First-principles data

intermetallic Pt5Ag7 (space group Pm, monoclinic), O_i^0, 36-atom cell by PBEsol -> electronic density of states near the Fermi level (within about 0.4 eV) 0.503 states/eV per atom
intermetallic CaTi2Ir2 (space group I4/mmm, tetragonal), V_Ca^0, 25-atom cell by HSE06 -> electronic density of states near the Fermi level (within about 0.4 eV) 0.540 states/eV per atom
V4SnC2Se (space group P-6m2), Si substituting for C, 1 in 8 by vdW-DF-C09 -> electronic density of states near the Fermi level (within about 0.4 eV) 0.717 states/eV per atom
Fe6AlGe (iron aluminum germanide) (space group P-6m2, hexagonal), V_Fe^0 (site 1 of 2), 24-atom cell by r²SCAN+rVV10 -> electronic density of states near the Fermi level (within about 0.4 eV) 0.600 states/eV per atom, spin polarization near EF -40.04 %, net spin magnetic moment per cell 43 μB, highest spin magnetic moment among all atomic sites 2.735 μB
HfTi3Ge2Si6 (space group C2) by HSEsol -> electronic density of states near the Fermi level (within about 0.4 eV) 0.276 states/eV per atom
intermetallic LaPtPdAl2 (space group P4/nmm, tetragonal) by r2SCAN -> electronic density of states near the Fermi level (within about 0.4 eV) 0.652 states/eV per atom
Ca4Pd2N (calcium palladium nitride) (space group I4/mmm, tetragonal), O_i^0, 35-atom cell by EV93 -> electronic density of states near the Fermi level (within about 0.4 eV) 0.332 states/eV per atom
VSnSe4 (vanadium tin selenide), S_Se (next to 2 Sn and 1 V) in a sheet, 4.17% S by mBEEF (remark: doubtful: the cells may differ in a second way, such as a distortion that only some of them made, so their differences needn't come from the stated change) -> electronic density of states near the Fermi level (within about 0.4 eV) 0.322 states/eV per atom, spin polarization near EF 50.08 %, highest spin magnetic moment among all atomic sites 1.766 μB
La6NbO12 (lanthanum niobium oxide) (space group R-3, rhombohedral) by OFR2 -> electronic density of states near the Fermi level (within about 0.4 eV) 0.882 states/eV per atom
intermetallic V2MnCo9 (space group P4/mmm, tetragonal), Fe_Co (site 1 of 4), 11.1% Fe by r2SCAN (remark: doubtful) -> electronic density of states near the Fermi level (within about 0.4 eV) 0.886 states/eV per atom, spin polarization near EF -55.52 %, net spin magnetic moment per cell 13.03 μB, highest spin magnetic moment among all atomic sites 3.195 μB
BaSrAl4 (space group F-43m), K substituting for Sr, 1 in 4 by r2SCAN -> electronic density of states near the Fermi level (within about 0.4 eV) 0.486 states/eV per atom
Hf3ZrSe3Te5 (space group P3m1, trigonal), V_Se^0 (site 1 of 3), 48-atom cell by rev-vdW-DF2 -> electronic density of states near the Fermi level (within about 0.4 eV) 0.287 states/eV per atom
intermetallic Cu10Zn8InSn (space group I4/mmm, tetragonal) by TM -> electronic density of states near the Fermi level (within about 0.4 eV) 0.227 states/eV per atom
intermetallic Ir2Al3 (space group P-3m1, trigonal) by PBEsol -> electronic density of states near the Fermi level (within about 0.4 eV) 0.487 states/eV per atom
intermetallic ScCu2Al (space group Fm-3m, cubic) by N12 -> electronic density of states near the Fermi level (within about 0.4 eV) 0.399 states/eV per atom
HfZrZn4 (space group F-43m), Ga substituting for Zn, 1 in 16 by r²SCAN+SOC -> electronic density of states near the Fermi level (within about 0.4 eV) 0.885 states/eV per atom